Simulation summary

1. Pd-Au compound Pd4Au (Fmmm, orthorhombic): LDA theoretical E_g 0.00 eV
2. β-KrF2, pressurized to 1.5 GPa: HSE06 theoretical E_g 4.62 eV